Computed values

Q: What does PBEsol on r2SCAN+rVV10 geometries give for Ruddlesden-Popper Sr5Ti4O13 with 4 Ba for Sr in 2 formula units (lowest arrangement found, stress-free, space group Fmm2, the ideal Ruddlesden-Popper cell's axes a ≤ b) (remark: not checked against measurements)?
A: The mean Born effective charge of Sr along a is 2.43 e, the mean Born effective charge of Sr along b is 2.43 e, the mean Born effective charge of Sr along c is 2.92 e, the mean Born effective charge of Ba along a is 2.82 e, the mean Born effective charge of Ba along b is 2.82 e and the mean Born effective charge of Ba along c is 2.45 e.

Task: estimate the r2SCAN-D4//ωB97X-D3(BJ) result for an intermediate species in the vapor-phase ligand exchange of ScBr3 with Ga(CH3)3 producing Sc(CH3)Br2 and Ga(CH3)2Br (singlet state, old and new bonds both present) (remark: not checked against measurements).
Answer: enthalpy at 298 K relative to the separated reactants -125.5 kJ/mol